compound; symmetry; system; theory; result
Cd₆SeTe₅; P3m1, trigonal; -; r2SCAN0; volume 33.7 Å³ per atom
3R-tantalum disulphide; R3m, rhombohedral; ε_biax = +2% in the (0001) plane; r2SCAN+rVV10; calculated bandgap 0.00 eV